clean Si(001)-2×1, band of the rock of SiH2 bonded to Si (mixed with the wag of SiH2 bonded to Si; one mode per cell) at the reacting site after the step Si2H6(g) → Si2H5* + H* (at the two atoms of one dimer (bare Si and bare Si)), 2.4 nm² cell; PBEsol (remark: not checked against measurements; the product may have lower forms; rough, from few k-points); infrared band strength per cell, summed over the two in-plane axes 65 km/mol
α-cristobalite SiO2(101) with a single-silanol density of 4.9 nm⁻², band of the antisymmetric C-H stretch of CH3 bonded to N (the 3rd highest in wavenumber of 3 such; 2 modes per cell) at the reacting site after the step O-H* + Mo(NtBu)2(NMe2)2 → O-Mo(NtBu)2(NMe2)* + HNMe2, in-plane cell area of 1.6 nm²; r2SCAN+rVV10 (remark: not checked against measurements; the product may have lower forms); absolute IR intensity A per cell (E-field perpendicular to the surface) 17 km/mol